With r²SCAN, we obtain for AgZnGaS3 (#8) an elastic stiffness constant C11 of 120 GPa, an elastic stiffness constant C12 of 41.0 GPa, an elastic stiffness constant C13 of 56.2 GPa, an elastic stiffness constant C22 of 110 GPa, an elastic stiffness constant C23 of 53.8 GPa and an elastic stiffness constant C33 of 112 GPa. Calculations on negative charge carriers (e⁻) in LiYW2O8 (#13) with HSE06 with spin–orbit coupling (remark: The electrons are so heavy that they may hop rather than move in bands, which the calculation assumes) yield a peak relaxation-time-normalized power factor at room temperature of 8.4 ×10¹⁰ W/(m K² s), a peak relaxation-time-normalized power factor at 600 K of 14 ×10¹⁰ W/(m K² s) and a peak relaxation-time-normalized power factor at 900 K of 14 ×10¹⁰ W/(m K² s).